Simulation summary

compound	symmetry	system	method	minimum Mn-Cu distance [Å]	distance of the manganese atom from its nominal lattice position [Å]
Cu	Fm-3m	Al-Mn pair (Al on Cu's site and Mn on Cu's site), 108-site supercell, 3.56 Å apart, on lattice sites 3.57 Å apart, sharing 4 host neighbours	r²SCAN	2.56	0.00